When Nb3WMo2 [Imma, #74] is calculated with r²SCAN, the width of hyperbolic range is 0.00 eV and the mean interband ε2 from 800 to 2500 nm is 31.
When Ag4InGa2 [Cmmm, #65] is calculated with r²SCAN, the width of hyperbolic range is 0.00 eV and the mean interband ε2 from 800 to 2500 nm is 38.
When TaNi6Cu5 [P2/m, #10] is calculated with r²SCAN, the width of hyperbolic range is 0.00 eV and the mean interband ε2 from 800 to 2500 nm is 55.
When LaMg2Al [Cmcm, #63] is calculated with r²SCAN, the width of hyperbolic range is 0.00 eV and the mean interband ε2 from 800 to 2500 nm is 40.
We ran r²SCAN on Mg2Zn5Ga3 [Ibam, #72] and found that its width of hyperbolic range is 0.21 eV and its mean interband ε2 from 800 to 2500 nm is 27.
We ran r2SCAN+rVV10 on Sn4Sb2P [R-3m] and found that its width of hyperbolic range is 0.00 eV and its mean interband ε2 from 800 to 2500 nm is 70.
When AgZn8Ga6 [R-3, #148] is calculated with r²SCAN, the width of hyperbolic range is 0.00 eV and the mean interband ε2 from 800 to 2500 nm is 115.
We ran r²SCAN on TiNi4P2 [P42/mnm, #136] and found that its width of hyperbolic range is 0.00 eV and its mean interband ε2 from 800 to 2500 nm is 43.
When Sr3Mg3Al8 [Immm] is calculated with r²SCAN, the width of hyperbolic range is 0.00 eV and the mean interband ε2 from 800 to 2500 nm is 31.
When YCu4In6 [I-42m] is calculated with r²SCAN, the width of hyperbolic range is 0.00 eV and the mean interband ε2 from 800 to 2500 nm is 50.
We ran r²SCAN on CaYNi2In4 [Amm2] and found that its width of hyperbolic range is 0.00 eV and its mean interband ε2 from 800 to 2500 nm is 29.
We ran r2SCAN+rVV10 on Y6Sb5Se [C2/m, #12] and found that its width of hyperbolic range is 0.00 eV and its mean interband ε2 from 800 to 2500 nm is 3.2.
When Zr6Rh5Pd [Immm, #71] is calculated with r²SCAN, the width of hyperbolic range is 0.00 eV and the mean interband ε2 from 800 to 2500 nm is 33.
We ran r²SCAN on Mg4PdAg2 [R-3m, #166] and found that its width of hyperbolic range is 0.00 eV and its mean interband ε2 from 800 to 2500 nm is 40.
We ran r²SCAN on La2PdGa3Al4 [P-4m2, #115] and found that its width of hyperbolic range is 0.00 eV and its mean interband ε2 from 800 to 2500 nm is 44.
When TiMoP2 [P-3m1, #164] is calculated with r²SCAN, the width of hyperbolic range is 0.00 eV and the mean interband ε2 from 800 to 2500 nm is 36.
We ran r²SCAN on Ir2PtB2 [I4/mmm, #139] and found that its width of hyperbolic range is 0.67 eV and its mean interband ε2 from 800 to 2500 nm is 34.
We ran r²SCAN on Sr2MgAg3 [Cm, #8] and found that its width of hyperbolic range is 0.00 eV and its mean interband ε2 from 800 to 2500 nm is 30.
When NaTeI4 [I-4m2, #119] is calculated with r2SCAN+rVV10, the width of hyperbolic range is 2.36 eV and the mean interband ε2 from 800 to 2500 nm is 3.8.
We ran r²SCAN on Ta5Rh [C2/m, #12] and found that its width of hyperbolic range is 0.00 eV and its mean interband ε2 from 800 to 2500 nm is 49.
When CaAg2Ga5 [Immm, #71] is calculated with r²SCAN, the width of hyperbolic range is 0.00 eV and the mean interband ε2 from 800 to 2500 nm is 50.
When SmCuSn [P63/mmc, #194] is calculated with r²SCAN, the width of hyperbolic range is 0.12 eV and the mean interband ε2 from 800 to 2500 nm is 28.
We ran r²SCAN on SrLaAu2Ge2 [Imm2] and found that its width of hyperbolic range is 0.00 eV and its mean interband ε2 from 800 to 2500 nm is 25.
We ran r²SCAN on LaMgRu2Ge2 [P4mm] and found that its width of hyperbolic range is 0.00 eV and its mean interband ε2 from 800 to 2500 nm is 11.
We ran r²SCAN on La5NbN6 [C2/m, #12] and found that its width of hyperbolic range is 0.00 eV and its mean interband ε2 from 800 to 2500 nm is 6.9.
We ran r²SCAN on Y5PtSe4 [I4/mmm, #139] and found that its width of hyperbolic range is 0.00 eV and its mean interband ε2 from 800 to 2500 nm is 25.
When PdSe2 [C2/m] is calculated with r²SCAN, the width of hyperbolic range is 0.00 eV and the mean interband ε2 from 800 to 2500 nm is 38.
When ordered BaIn3.5Ga0.5 [P-4m2, #115] is calculated with r²SCAN, the width of hyperbolic range is 0.03 eV and the mean interband ε2 from 800 to 2500 nm is 30.
We ran r²SCAN on Y3Mg3RhPdCu [P-6] and found that its width of hyperbolic range is 0.00 eV and its mean interband ε2 from 800 to 2500 nm is 43.
We ran r²SCAN on Pt5Ga3 [Pbam, #55] and found that its width of hyperbolic range is 0.00 eV and its mean interband ε2 from 800 to 2500 nm is 33.
We ran r²SCAN on CaAg3Al2 [P6/mmm, #191] and found that its width of hyperbolic range is 0.00 eV and its mean interband ε2 from 800 to 2500 nm is 34.
When Sr2Ga2Al [C2/m, #12] is calculated with r²SCAN, the width of hyperbolic range is 0.00 eV and the mean interband ε2 from 800 to 2500 nm is 24.